DFT results

PBEsol on HSE06 geometries run on diamond cubic Si (space group Fd-3m), Sn on Si's site next to interstitial Si, charge +1, spin 1/2, about Cs symmetry, nucleus: Si with 4 Si at 2.35 to 2.38 Å, 3.06 Å from the atom with the most spin, mean of 2 alike (remark: this charge is never the stable one) finished: Voronoi spin population of the atom = 0.021 electrons